DFT results

When N substituting for O (5-fold site) in Sr2HfRuO6 (C2/m) (16.7% N) is calculated with r2SCAN, the unit-cell parameter a is 9.884 Å, the unit cell dimension b is 5.659 Å, the cell parameter along the c axis is 5.690 Å, the avg. dopant–NN distance (2 neighbors) is 2.015 Å and the relative change in volume per atom is 1.367 %.
We ran PBEsol on the (100) surface of orthorhombic GeMgN₂ (11.0 Å slab) and found that its surface energy σ is 1.77 J/m^2.
When substitutional Bi on the Ir site in alpha-IrNa₂O₃ (16.7% Bi doping) is calculated with PBE, the DOS within ~0.4 eV of EF is 0.427 states/eV per atom, the spin polarisation near the Fermi level is -33.44 %, the net spin magnetization integrated over the cell is 3.923 Bohr magnetons and the maximum atom-resolved spin moment is 0.628 Bohr magnetons.
We ran LDA on C₆HfMo₃Ta₂ (Pm, monoclinic) (remark: doubtful: it includes the strain energy of another functional's geometry) and found that its enthalpy of formation is -0.37 eV atom⁻¹.
We ran PBE0@PBE on an ultrathin sheet of 1T-SSeSn (2-layer) (remark: doubtful) and found that its ionization energy is 6.70 eV.
We ran LDA on Ge substituting for Si (10-fold site) in RuPdSi4 (R-3m) (1 in 16) (remark: doubtful: it includes the strain energy of another functional's geometry) and found that its substitutional energy is 0.46 eV.
When a neutral Sr vacancy in Ba₂Si₆Sr (P1̄, triclinic) (calculated in a cell of 36 atoms) is calculated with r2SCAN, the average outward movement of the atoms coordinating the defect site is 0.001 Å and the largest displacement of a host atom is 0.113 Å.
When the (100) surface of FeNi₃ (Pmmn, orthorhombic) (8.1 Å slab) is calculated with PBE, the surface energy σ is 1.98 J/m^2.